{"compound": "AgAuCl₆", "space_group": "P312", "system": "ε_biax = +2.25% in the (0001) plane, all other strains zero", "method": "PBEsol0", "computed band gap [eV]": 1.85}
{"compound": "CdPb₃SSe₃", "space_group": "Amm2", "system": "ordered Amm2 structure", "method": "hybrid DFT (HSE06)", "computed band gap [eV]": 0.79}
{"compound": "Ni₂Ru₇", "space_group": "Immm", "method": "DFT-LDA", "computed band gap [eV]": 0.00}
{"compound": "CSe₂", "space_group": "Pnma", "system": "at 4 GPa", "method": "B1WC", "computed band gap [eV]": 2.11}
{"compound": "AsCaRu", "space_group": "P4/nmm", "method": "HSE06+D3(BJ)", "computed band gap [eV]": 0.00}
{"compound": "AsMgP", "space_group": "C222", "system": "sheared by +0.75% between the [001] and [010] axes", "method": "AK13", "computed band gap [eV]": 2.03}
{"compound": "Ga₂PbPtSr", "space_group": "I4mm", "system": "at 10 GPa", "method": "DFT (PBEsol)", "computed band gap [eV]": 0.00}
{"compound": "AlN₇Sc₅Y", "space_group": "R3m", "method": "SCAN", "computed band gap [eV]": 0.41}
{"compound": "InTi₇", "space_group": "Cmmm", "system": "at 3 GPa", "method": "DFT (r2SCAN)", "computed band gap [eV]": 0.00}
{"compound": "IKNiO₆", "space_group": "P312", "system": "under uniaxial strain of +2.4% in the [0001] direction, other dimensions fixed", "method": "hybrid DFT (HSE06)", "computed band gap [eV]": 3.25}
{"compound": "BrCl₅Cs₂Ge", "space_group": "I4mm", "system": "[001] axis strained uniaxially by -1.5%", "method": "hybrid DFT (HSE06)", "computed band gap [eV]": 3.25}
{"compound": "C₄FeO₄", "space_group": "Ibam", "system": "[100] axis strained uniaxially by -1%", "method": "hybrid DFT (HSE06)", "computed band gap [eV]": 3.06}
{"compound": "Ce₂Cl₅N₂", "space_group": "Cmmm", "method": "DFT (PBEsol)", "computed band gap [eV]": 0.00}
{"compound": "HfMo₆P₄", "space_group": "P6̄m2", "system": "at 3 GPa", "method": "HSEsol", "computed band gap [eV]": 0.00}
{"compound": "CO₂", "space_group": "C222₁", "method": "DFT (r2SCAN)", "computed band gap [eV]": 7.70}
{"compound": "Ti5Se4", "space_group": "I4/m", "system": "at 2.5 GPa", "method": "hybrid DFT (HSE06)", "computed band gap [eV]": 0.00}
{"compound": "GeSbSn", "space_group": "P3̄m1", "method": "hybrid DFT (HSE06)", "computed band gap [eV]": 0.00}
{"compound": "FeNaO₆Sb₂", "space_group": "R3", "method": "DFT (r2SCAN)", "remark": "not the ground state", "computed band gap [eV]": 1.43}
{"compound": "Ru₂V₃", "space_group": "P4/mmm", "system": "(110) biaxial strain, ε = +1%", "method": "DFT (PBEsol)", "computed band gap [eV]": 0.00}
{"compound": "ordered Ga₀.₂Al₀.₈N", "space_group": "I4/m", "system": "[100] axis strained uniaxially by -3%", "method": "DD-r2SCANH", "computed band gap [eV]": 5.43}
{"compound": "Br₆NbV", "space_group": "P3̄1m", "method": "rev-vdW-DF2", "computed band gap [eV]": 0.00}
{"compound": "Br₃Si", "space_group": "R3̄", "system": "with the lattice vectors of SiI₃", "method": "DD-r2SCANH", "computed band gap [eV]": 7.48}
{"compound": "O₁₀SSeSn₂", "space_group": "C2", "method": "TASK", "computed band gap [eV]": 3.83}
{"compound": "F₂O₆P₂Si", "space_group": "P3̄", "method": "r2SCAN+D3(BJ)", "computed band gap [eV]": 7.38}
{"compound": "Ga₅HfMn₂", "space_group": "I4/mmm", "system": "ferromagnetic configuration", "method": "vdW-DF-cx", "computed band gap [eV]": 0.00}
{"compound": "AlAuHg₂S₄", "space_group": "I4̄2m", "system": "with the lattice vectors of AgHg₂AlS₄", "method": "hybrid DFT (HSE06)", "computed band gap [eV]": 0.95}
{"compound": "Co4CuRuAl2", "space_group": "Cmmm", "method": "PBEsol+DMFT", "computed band gap [eV]": 0.00}
{"compound": "ordered FrBr₀.₂Cl₀.₂I₀.₆", "space_group": "P1", "system": "Cm atomic arrangement with 37% mixed pairs", "method": "hybrid DFT (HSE06)", "computed band gap [eV]": 4.48}
{"compound": "Al₃ReSi₂Zr₃", "space_group": "P6̄2m", "system": "[0001] axis strained uniaxially by +2%", "method": "DFT (PBEsol)", "computed band gap [eV]": 0.00}
{"compound": "Ac₂CdO₄", "space_group": "I4/mmm", "system": "with the lattice vectors of MgAc₂O₄", "method": "hybrid DFT (HSE06)", "computed band gap [eV]": 0.00}
{"compound": "NbWMo", "space_group": "C2/m", "system": "at 4 GPa", "method": "DFT (PBEsol)", "computed band gap [eV]": 0.00}
{"compound": "La2FeCoO6", "space_group": "R-3", "system": "-0.75% uniaxial strain along [0001]", "method": "hybrid DFT (HSE06)", "computed band gap [eV]": 2.95}